At the ωB97M(2)//PBE0-D3(BJ) level, the gas-phase reaction Nb(CH3)3Cl2 → Nb(CH3)Cl2 + C2H6 (remark: not checked against measurements) shows a reaction enthalpy at 298 K of 76.8 kJ/mol. According to CCSD(T)//ωB97X-D3(BJ), the gas-phase reaction SiH(CH3)3 + HCl → SiHCl(CH3)2 + CH4 has a reaction enthalpy at 298 K of -105.9 kJ/mol. At the ωB97M-V//PBE0-D3(BJ) level, the gas-phase reaction AlH(CH3)Cl → AlCl + CH4 (remark: not checked against measurements) shows a reaction enthalpy at 298 K of 52.9 kJ/mol. According to PBE0-D3(BJ), the gas-phase reaction Al(nPr)Cl2 → AlHCl2 + propene (remark: not checked against measurements) has a reaction enthalpy at 298 K of 133.7 kJ/mol and a reaction entropy at 298 K and 1 bar of 155 J/(mol K). According to PW6B95-D3(BJ)//ωB97X-D3(BJ), the gas-phase ligand exchange Ta((CH3)3CN)(N(CH3)2)3 + AlH3 → TaH((CH3)3CN)(N(CH3)2)2 + AlH2(N(CH3)2) (remark: not checked against measurements) has a reaction enthalpy at 298 K of -6.0 kJ/mol. According to CCSD(T)//PBE0-D3(BJ), the gas-phase reaction AlH2(iPr) → AlH3 + propene (remark: not checked against measurements) has a reaction enthalpy at 298 K of 94.3 kJ/mol. At the CCSD(T)//PBE0-D3(BJ) level, the gas-phase reaction cyclo[CH(SiH3)CHCHCHCH] → CpH + SiH2 (remark: not checked against measurements) shows a reaction enthalpy at 298 K of 239.7 kJ/mol. At the PBE0-D3(BJ) level, the gas-phase reaction RhCl(cod) + NH3 → Rh(NH2)(cod) + HCl (cod: 1,5-cyclooctadiene) (remark: not checked against measurements) shows a reaction enthalpy at 298 K of 130.2 kJ/mol and a reaction entropy at 298 K and 1 bar of -3 J/(mol K). According to RPBE//PBE0-D3(BJ), the gas-phase reaction Al(N(CH3)2)2(Me-amd) → Al(N(CH3)2)(Me-amd) + N(CH3)2 (Me-amd: N,N'-dimethylacetamidinate) (remark: not checked against measurements) has a reaction enthalpy at 298 K of 315.8 kJ/mol. At the ωB97M-V//PBE0-D3(BJ) level, the gas-phase reaction PH2(OSiMe3) → PH + SiMe3(OH) (remark: not checked against measurements) shows a reaction enthalpy at 298 K of 226.4 kJ/mol, a Gibbs energy of reaction at 298 K and 1 bar of 182 kJ/mol, a Gibbs energy of reaction at 500 K and 1 bar of 150 kJ/mol and a Gibbs energy of reaction at 700 K and 1 bar of 117 kJ/mol. According to ωB97M(2)//PBE0-D3(BJ), the gas-phase reaction WF5 + SiH4 → WHF4 + SiH3F (remark: not checked against measurements) has a reaction enthalpy at 298 K of -26.2 kJ/mol. According to r2SCAN-D4//PBE0-D3(BJ), the gas-phase reaction Hf(NMe2)4 + H2S → Hf(NMe2)3(SH) + HNMe2 (remark: not checked against measurements) has a reaction enthalpy at 298 K of -43.8 kJ/mol. At the PBE0-D3(BJ) level, the gas-phase reaction Sc(acac)3 + H2O → Sc(OH)(acac)2 + Hacac (acac: acetylacetonato) (remark: not checked against measurements) shows a reaction enthalpy at 298 K of 78.1 kJ/mol and a reaction entropy at 298 K and 1 bar of 67 J/(mol K). According to ωB97M(2)//PBE0-D3(BJ), the gas-phase reaction IrCl3 + H2 → IrHCl2 + HCl (remark: not checked against measurements) has a reaction enthalpy at 298 K of -27.5 kJ/mol. At the ωB97M-V//ωB97X-D3(BJ) (ωB97X-V for some structures) level, the gas-phase oxidative addition Ru(cymene) + HI → RuH(cymene)I (cymene: p-cymene) (remark: this method missed its lab check on transition metals' reaction enthalpies) shows a reaction enthalpy at 298 K of -269.9 kJ/mol, a Gibbs energy of reaction at 100 °C and 1 bar of -209.5 kJ/mol, a Gibbs energy of reaction at 200 °C and 1 bar of -192.6 kJ/mol, a Gibbs energy of reaction at 300 °C and 1 bar of -175.7 kJ/mol and a Gibbs energy of reaction at 400 °C and 1 bar of -158.8 kJ/mol. According to ωB97M-V//ωB97X-D3(BJ), the gas-phase reaction Si(CH3)2(N(CH3)2)2 + Si(O)(OSiH3)3 → Si(CH2)(CH3)(N(CH3)2)2 + Si(OH)(OSiH3)3 (second reactant: a molecular model of a non-bridging oxygen, which is an Si-O radical; surface modeled: silica) (remark: not checked against measurements) has a reaction enthalpy at 298 K of -85.0 kJ/mol, a Gibbs energy of reaction at 100 °C and 1 bar of -86.3 kJ/mol, a Gibbs energy of reaction at 200 °C and 1 bar of -87.3 kJ/mol, a Gibbs energy of reaction at 300 °C and 1 bar of -88.6 kJ/mol and a Gibbs energy of reaction at 400 °C and 1 bar of -90.1 kJ/mol. At the r2SCAN-D4//ωB97X-D3(BJ) level, the gas-phase ligand exchange AlH(CH3)2 + AlH3 → AlH2(CH3) + AlH2(CH3) (remark: not checked against measurements) shows a reaction enthalpy at 298 K of -0.4 kJ/mol. At the r2SCAN-D4//PBE0-D3(BJ) level, the gas-phase reaction MgEt2 + NH3 → MgEt(NH2) + C2H6 (remark: not checked against measurements) shows a reaction enthalpy at 298 K of -94.6 kJ/mol. According to r2SCAN-D4//ωB97X-D3(BJ) (ωB97X-V for some structures), the gas-phase oxidative addition Ru(PhEt) + HCl → RuH(PhEt)Cl (PhEt: ethylbenzene) (remark: the same calculation in ωB97M-V missed its lab check on transition metals' reaction enthalpies) has a reaction enthalpy at 298 K of -263.2 kJ/mol. According to ωB97M(2)//PBE0-D3(BJ), the gas-phase reaction BMe2(tBu) → BHMe2 + Me2C=CH2 (remark: not checked against measurements) has a reaction enthalpy at 298 K of 111.0 kJ/mol. At the ωB97M(2)//PBE0-D3(BJ) level, the gas-phase reaction TaCl4(NMe2) → TaHCl4 + MeN=CH2 (remark: not checked against measurements) shows a reaction enthalpy at 298 K of 215.6 kJ/mol. According to PBE0-D3(BJ), the gas-phase reaction AlH3(NMe3) + HF → AlH2F(NMe3) + H2 has a reaction enthalpy at 298 K of -172.6 kJ/mol and a reaction entropy at 298 K and 1 bar of -15 J/(mol K). At the ωB97M-V//ωB97X-D3(BJ) level, the gas-phase ligand exchange WH2Cp2 + Al(CH3)3 → WH(CH3)Cp2 + AlH(CH3)2 (remark: not checked against measurements) shows a reaction enthalpy at 298 K of 77.5 kJ/mol, a Gibbs energy of reaction at 100 °C and 1 bar of 77.4 kJ/mol, a Gibbs energy of reaction at 200 °C and 1 bar of 77.1 kJ/mol, a Gibbs energy of reaction at 300 °C and 1 bar of 76.7 kJ/mol and a Gibbs energy of reaction at 400 °C and 1 bar of 76.3 kJ/mol. At the CCSD(T)//PBE0-D3(BJ) level, the gas-phase reaction HiPr-amd → CH3CH(CH3)NHC(CH3)NCHCH3 + CH3 (HiPr-amd: N,N'-diisopropylacetamidine) (remark: not checked against measurements) shows a reaction enthalpy at 298 K of 318.6 kJ/mol.